Calculated properties

- NbNi<sub>2</sub>Sn (Fm-3m): r2SCAN density of states within about 0.2 eV of the Fermi energy 0.512 states/eV per atom, average Fermi velocity 4.267 10⁵ m/s, polarization-averaged intraband plasma energy 4.446 eV, mean ρ<sub>0</sub> × λ over crystal directions 11.85 10⁻¹⁶ Ω m²
- NiCu<sub>3</sub>Mg<sub>2</sub> (P-3m1), at the lattice parameters of NiCu<sub>3</sub>Al<sub>2</sub>: r2SCAN density of states within about 0.2 eV of the Fermi energy 0.465 states/eV per atom
- LaAlSi2 (P-3m1): HISS density of states within about 0.2 eV of the Fermi energy 0.254 states/eV per atom
- alpha-Sn, applied [110]–[001] shear of +2.25%: optB88-vdW density of states within about 0.2 eV of the Fermi energy 0.089 states/eV per atom, energy relative to the unstrained structure 1.340 meV per atom, shear stress component 0.523 GPa
- Ta<sub>2</sub>NbC<sub>2</sub> (C2/c): HISS density of states within about 0.2 eV of the Fermi energy 0.289 states/eV per atom
- Ga<sub>3</sub>AlN<sub>3</sub>As (P3m1): r2SCAN density of states within about 0.2 eV of the Fermi energy 0.097 states/eV per atom
- ZrVC2 (P63/mmc): LDA density of states within about 0.2 eV of the Fermi energy 0.474 states/eV per atom
- ordered TaW<sub>0.5</sub>Mo<sub>0.5</sub> (Fm-3m): LDA+SOC (remark: doubtful) density of states within about 0.2 eV of the Fermi energy 0.598 states/eV per atom, average Fermi velocity 7.589 10⁵ m/s
- Zr<sub>2</sub>Co<sub>2</sub>Sn (Cmmm): PBEsol+SOC density of states within about 0.2 eV of the Fermi energy 0.907 states/eV per atom
- Cu<sub>3</sub>Si (Pmmm): HSE06 density of states within about 0.2 eV of the Fermi energy 0.260 states/eV per atom, average Fermi velocity 9.207 10⁵ m/s
- ScRuNiSn (F-43m): MS2 density of states within about 0.2 eV of the Fermi energy 0.788 states/eV per atom, average Fermi velocity 3.372 10⁵ m/s
- Mg<sub>2</sub>CuIn (Cmmm): vdW-DF3-opt1 density of states within about 0.2 eV of the Fermi energy 0.290 states/eV per atom, average Fermi velocity 10.17 10⁵ m/s
- Ti2W3 (R-3m), +1% biaxial strain in the (0001) plane: HSE06 density of states within about 0.2 eV of the Fermi energy 0.836 states/eV per atom, energy relative to the unstrained structure 2.586 meV per atom, mean in-plane normal stress in the tension-positive convention 3.176 GPa
- Mo<sub>2</sub>Si (I4/mcm), applied [100]–[001] shear of +5.4%: r2SCAN+rVV10 density of states within about 0.2 eV of the Fermi energy 0.742 states/eV per atom
- Ti<sub>3</sub>Se<sub>5</sub>Te (P3m1): rVV10 density of states within about 0.2 eV of the Fermi energy 0.391 states/eV per atom, G<sub>VRH</sub> 21.67 GPa, aggregate Young's modulus Y (VRH) 54.28 GPa, elastic constant C<sub>11</sub> 99.89 GPa, elastic constant C<sub>12</sub> 26.02 GPa, elastic constant C<sub>13</sub> 16.32 GPa
- Nb2Pd3 (Immm), +3% uniaxial strain along [010]: HSEsol+SOC density of states within about 0.2 eV of the Fermi energy 0.580 states/eV per atom
- SrScAu<sub>2</sub>Ga<sub>2</sub> (P-3m1): PBEsol+SOC density of states within about 0.2 eV of the Fermi energy 0.467 states/eV per atom
- LaPdGaSn (R3m): PBEsol density of states within about 0.2 eV of the Fermi energy 0.488 states/eV per atom, average Fermi velocity 5.086 10⁵ m/s, G<sub>VRH</sub> 35.63 GPa, aggregate Young's modulus Y (VRH) 93.62 GPa, elastic constant C<sub>11</sub> 160.0 GPa, elastic constant C<sub>12</sub> 70.73 GPa
- Mn<sub>2</sub>AuGe (P4/mmm): WC (remark: doubtful: the result may owe much to the strain of another method's geometry) density of states within about 0.2 eV of the Fermi energy 1.068 states/eV per atom, average Fermi velocity 2.577 10⁵ m/s, spin polarization around the Fermi energy -41.73 %, maximum local spin moment 3.550 μB
- Pd (Fm-3m), -0.75% biaxial strain in the (111) plane: rMS-RPBEl density of states within about 0.2 eV of the Fermi energy 2.096 states/eV per atom, average Fermi velocity 3.057 10⁵ m/s, polarization-averaged intraband plasma energy 7.496 eV, ab-plane unscreened plasma frequency 7.625 eV, intraband plasma frequency ω<sub>p</sub> (E ∥ c) 7.233 eV, mean ρ<sub>0</sub> × λ over crystal directions 4.285 10⁻¹⁶ Ω m²; vs measured: unstrained Pd (Fm-3m): plasma energy 6.5 eV (crystalline, Drude range up to 0.16 eV, damping 0.16 eV, optical), plasma energy 6.5 eV (crystalline, Drude fit), plasma energy 5.5 eV
- GaWCN (P3m1), at the lattice parameters of AlWCN: r2SCAN density of states within about 0.2 eV of the Fermi energy 0.222 states/eV per atom, average Fermi velocity 4.737 10⁵ m/s, polarization-averaged intraband plasma energy 3.456 eV, ab-plane unscreened plasma frequency 3.331 eV, intraband plasma frequency ω<sub>p</sub> (E ∥ c) 3.694 eV, mean ρ<sub>0</sub> × λ over crystal directions 21.67 10⁻¹⁶ Ω m²
- Lu<sub>2</sub>ZrN<sub>3</sub> (P-3m1): mBEEF density of states within about 0.2 eV of the Fermi energy 0.165 states/eV per atom
- Sn2GeSi (Pmm2): BLYP density of states within about 0.2 eV of the Fermi energy 0.110 states/eV per atom
- AgPdAl<sub>2</sub> (Fm-3m): revTPSS density of states within about 0.2 eV of the Fermi energy 0.204 states/eV per atom
- PtAgZn<sub>2</sub> (Fm-3m): r2SCAN density of states within about 0.2 eV of the Fermi energy 0.285 states/eV per atom, average Fermi velocity 11.71 10⁵ m/s, polarization-averaged intraband plasma energy 8.522 eV, mean ρ<sub>0</sub> × λ over crystal directions 8.294 10⁻¹⁶ Ω m²
- PtCdAgZn (P4mm), at the lattice parameters of PtAuAgZn: WC density of states within about 0.2 eV of the Fermi energy 0.305 states/eV per atom
- TaNb<sub>2</sub>W<sub>2</sub>V (Cmmm): PBEsol density of states within about 0.2 eV of the Fermi energy 1.022 states/eV per atom, G<sub>VRH</sub> 67.54 GPa, aggregate Young's modulus Y (VRH) 184.4 GPa, polarization-averaged intraband plasma energy 7.355 eV, mean ρ<sub>0</sub> × λ over crystal directions 5.866 10⁻¹⁶ Ω m², Hill-averaged Poisson ratio 0.365
- HfV<sub>3</sub>N<sub>4</sub> (Pmm2): r2SCAN density of states within about 0.2 eV of the Fermi energy 0.513 states/eV per atom
- Ti<sub>3</sub>Cu (Immm): HSE06 (remark: doubtful: it relaxed to a cell whose proportions differ from the given one's by over 8%) density of states within about 0.2 eV of the Fermi energy 1.090 states/eV per atom, average Fermi velocity 2.593 10⁵ m/s
- ZrN (P-62m): r2SCAN+rVV10 density of states within about 0.2 eV of the Fermi energy 0.661 states/eV per atom
- Y<sub>2</sub>IrIn (P4/mmm): BLYP density of states within about 0.2 eV of the Fermi energy 0.605 states/eV per atom
- MgHg<sub>2</sub>S<sub>3</sub> (Immm): r2SCAN density of states within about 0.2 eV of the Fermi energy 0.225 states/eV per atom